Computed values

Task: estimate the r²SCAN result for interstitial F at the coincidence interface of Si-terminated NiSi2(111) with Ti-terminated TiN(111) (areal solute density 1/0.88 nm⁻², commensurate 7:12 surface cells, θ = 10.9°, ε(TiN) = -2.8%, -2.8%) (remark: not checked against measurements; an idealized interface, with no sites tried inside the TiN; the conductor would break within itself first).
Answer: E_seg^FS, interstitial solute from bulk NiSi2 to the NiSi2 fracture surface (negative = bound) -4.14 eV